Compound, Symmetry, System, Method, Remark, Formation energy [eV]
ScAl3O6, Cm, "neutral O vacancy (next to 2 Al and 1 Sc), 30-atom cell, from the pure elements", WC, doubtful: it includes the strain energy of another functional's geometry, 6.6
TaSi4C5, R3m, "neutral C vacancy (site 2 of 5), 40-atom cell, from the pure elements", MACE-MPA-0 (machine-learned potential), -, 1.2
Al3PAs2, P3m1, "neutral P-on-Al antisite (next to 1 As and 3 P), under +1.2% of biaxial strain in the (0001) plane ({111} on the underlying cubic axes), 24-atom cell, from the pure elements", LDA, doubtful: it includes the strain energy of another functional's geometry, 2.6
FePCl, Pmn21, "neutral missing Cl atom (v_Cl), 24-atom cell, from the pure elements", PBE, -, 2.1